DFT results

Formula & Symmetry & Theory & Result \\
\hline
PtRh$_{5}$Sc$_{6}$ & #65 & DFT (r2SCAN) & volume per atom 17 Å³/atom \\
ZrInS$_{2}$ & #166 & r2SCAN+rVV10 & reflectance dip wavelength 570 nm; reflectance at the dip 28 % \\
Ru$_{2}$La$_{3}$Ge$_{7}$ & #65 & DFT (r2SCAN) & real dielectric function ε$_{1}$(633 nm) 1.2; optical dielectric constant (imaginary part, 633 nm) 18 \\
MnGa2AlS6 & C2/c & DFT (r2SCAN) & net magnetization 0.0 Bohr magnetons per atom \\